DFT results

* InGaZnO4 in the amorphous state, In atom (bonded to 6 O at 2.11 to 2.56 Å), defect-free, quenched sample 5: r2SCAN (remark: such values missed their lab check, which had only other elements; a learned potential made the glass) indium-115 quadrupolar coupling C_Q 141 MHz, asymmetry parameter η of the electric field gradient tensor 0.68